Computed values

When Ru3WNi2Cu2Al8 (Fmmm, No. 69) is calculated with PBEsol (remark: doubtful: the cell and its end members may not have kept one structure), the enthalpy of mixing ΔH_mix from the Pmmm end members Ru2NiCuAl4 and W2NiCuAl4 is 65.68 meV/atom.